Calculated properties

r2SCAN, of the electrons alone run on Cs2YCuBr6 in Fm-3m finished: refractive index = 1.907, birefringence = 0.000
r2SCAN+rVV10 run on Li₄Mg₂CS₂ in P-3m1, no. 164 finished: volume = 14.3 Å³/atom
at 0 K, r2SCAN+rVV10 run on CsGeI3 in R3m finished: largest clamped Pockels coefficient r = 65.09 pm/V, clamped n³r in the best direction = 1158.9 pm/V, largest clamped n³r over the permittivity along the field = 66.11 pm/V
GW (G0W0 from r2SCAN) run on Zn2SnGeAs4 in I-4, start: r²SCAN finished: theoretical band gap = 0.82 eV